DFT results

* GaAlAs2 (P-4m2) with Si on 6.25% of the Al sites (6.8×10²⁰ cm⁻³), ordered alloy, periodic array of neutral dopants, at the undoped r2SCAN lattice, site symmetry -42m: r2SCAN (remark: not checked against measurements) mean nearest-neighbour distance of silicon 2.396 angstrom, off-site displacement of the silicon atom 0.00 angstrom, mean nearest-neighbour distance at the substitution site in the pristine host 2.454 angstrom